We ran RPBE on bcc Mo Σ5 (210)[001] symmetrical tilt grain boundary with Si impurity (1 solute atom per 0.89 nm²) (remark: the same calculation in r2SCAN missed its lab check) and found that its minimum segregation energy over all sites, relative to a substitutional site in bulk Mo (negative if bound) is -1.35 eV.